Compound  System  Method  ¹⁴N isotropic hyperfine coupling constant [MHz]  Dipolar hyperfine coupling T of ¹⁴N (A∥ = A_iso + 2T) [MHz]  CQ(¹⁴N) [MHz]  EFG asymmetry parameter η  net spin within the atom's Voronoi cell [electrons]  net s-electron spin within the atom's projector augmented-wave sphere [electrons]
wurtzite aluminum nitride  nearest-neighbor B_Al–Y_Al pair, charge -1, spin 1/2, about Cs symmetry, nucleus: N with 4 Al at 1.85 to 1.89 Å, 2.98 Å from the atom with the most spin  HSE06 hybrid DFT  20.1  1.87  -0.28  0.74  0.047  0.007